Calculations on AsH3 adsorbed on dried amorphous SiO2, with strained, exposed Si and 1.4 free OH per nm² (1.45 nm² cell) with r2SCAN+rVV10 (remark: not checked against measurements; one patch of a glass that a learned potential made; the slab has a lower form) yield an adsorption energy for molecular (undissociated) adsorption, negative if favourable of -0.40 eV.
With r2SCAN meta-GGA, we obtain for a Zn atom (bonded to 4 O; 3.46 Å from the defect) at an O vacancy holding one H (charge +1; as H on metal; the missing O was bonded to 1 In, 2 Ga and 1 Zn; nearest metals Ga at 1.7 Å, In at 2.5 Å, Ga at 2.6 Å, Zn at 2.7 Å and Ga at 3.4 Å) in low-density a-InGaZnO4 model with ρ = 5.53 g·cm⁻³ (remark: such values missed their lab check; a learned potential made the glass) a ⁶⁷Zn NMR quadrupolar coupling parameter C_Q of 27.9 MHz and an EFG asymmetry parameter η of 0.69.